Computed values

[a mean-field microkinetic model on RPBE//rev-vdW-DF2 (worse than guessing on published processes)] thermal ALD of TaN on N-terminated ε-TaN(10-11) from TaF5, then NH3, then H2, doses: 10 Pa for 2 s then 100 Pa for 10 s then 100 Pa for 10 s, with 5 s purges (remark: this model missed its lab check; the model lacks some of a nitride's states, so a lack of growth may be false; no growth of TaN; that may be false, as this functional puts deposition too far uphill): net N GPC at 100 °C = 0.00 atoms/nm², net Ta GPC at 100 °C = 0.00 atoms/nm²